Crystal, Space group, Theory, Result
monoclinic CsTlGe2F6, "C2/c, monoclinic", r2SCAN meta-GGA, mean Cs Bader volume 36.0 Å³; mean Tl Bader volume 30.9 Å³; mean Ge Bader volume 19.7 Å³; mean F Bader volume 16.9 Å³
orthorhombic Co3Ir5, "Cmmm, orthorhombic", r2SCAN meta-GGA, mean Co Bader volume 9.5 Å³; mean Ir Bader volume 15.3 Å³